Calculated properties

compound  case  theory  remark  result
the reaction Ru(EtCp)(dmpd)* → Ru(cyclo[C(CH2CH3)CCHCHCH])(dmpd)* + H* on Ru(10-15) precovered with 11.8 H per nm²  1.69 nm² cell, dmpd: 2,4-dimethylpentadienyl  harmonic transition-state theory on optB88-vdW//rev-vdW-DF2  the same calculation in rev-vdW-DF2 missed its lab check on clean surfaces' barriers; the barrier may be far too high, as the path may not begin at the reactant's lowest pose; may be too fast, as any rise to the separated fragments isn't counted  log₁₀ of the forward rate constant kf (s⁻¹) at 200 °C 1.5; log₁₀ of the forward rate constant kf (s⁻¹) at 300 °C 3.5; log₁₀ of the forward rate constant kf (s⁻¹) at 400 °C 4.9; log10(sr) at 300 °C, with sr the reactive sticking coefficient without blocking by the layer 0.0
reaction MoH2(EtCp)2* → MoH(EtCp)2* + H* on Mo(110)  -  harmonic transition-state theory on r²SCAN+rVV10//rev-vdW-DF2  the same calculation in rev-vdW-DF2 missed its lab check on barriers; an adsorbate's ring lies on the surface, and has nearly left its metal; it probably has a faster way to split  log₁₀ of the forward rate constant kf (s⁻¹) at 200 °C 11.8; log₁₀ of the forward rate constant kf (s⁻¹) at 300 °C 12.1; log₁₀ of the forward rate constant kf (s⁻¹) at 400 °C 12.3; log10 of the backward rate constant in site⁻¹ s⁻¹ at 300 °C and unit coverages 9.5
CF_ad → Cad + F_ad on the (100) surface of Rh  -  harmonic transition-state theory on RPBE//rev-vdW-DF2  -  log₁₀ of the forward rate constant kf (s⁻¹) at 200 °C 3.0; log₁₀ of the forward rate constant kf (s⁻¹) at 300 °C 4.8; log₁₀ of the forward rate constant kf (s⁻¹) at 400 °C 6.1; log10 of the backward rate constant in site⁻¹ s⁻¹ at 300 °C and unit coverages 1.8
reaction Ir(MeCp)(cod)* → Ir(cyclo[CH2CH2CHCHCH2CHCHCH])(MeCp)* + H* on Ir(100)  cod: 1,5-cyclooctadiene  harmonic transition-state theory on rev-vdW-DF2  this method missed its lab check on barriers  log₁₀ of the forward rate constant kf (s⁻¹) at 200 °C 7.7; log₁₀ of the forward rate constant kf (s⁻¹) at 300 °C 8.6; log₁₀ of the forward rate constant kf (s⁻¹) at 400 °C 9.3; log10 of the reaction probability per gas-surface collision at 300 °C 0.0